Simulation summary

## orthorhombic Co2Ni3 [Immm, no. 71]
DFT-PBEsol results
density of states within about 0.2 eV of the Fermi energy: 1.211 states/eV per atom
spin polarization around the Fermi energy: -74.21 %
largest local spin magnetic moment μ_spin: 1.632 μ_B